[PBEsol + non-self-consistent spin-orbit coupling on rescaled r2SCAN geometries] WSi2 (I4/mmm), freestanding 1.19 nm (101) film, 12 atomic layers, Si termination top and bottom, bulk-truncated d12(Si–W) = 0.99 Å: density of states at the Fermi level = 0.463 states/(eV atom)
[r2SCAN-D4/SMD//B3LYP-D4] reaction SiH2(OH)-SiH3 + H2O (Si-Si cleavage, aqueous, Si cluster model), +3 explicit H2O, pure H2O, direct, no adduct (remark: this method missed its lab check; in ωB97M-V/SMD it lies below a neighboring minimum, so is no barrier from that side): Gibbs free energy of TS2 (2 H transfers) relative to the separated reactants at 25 °C = 61.4 kJ mol⁻¹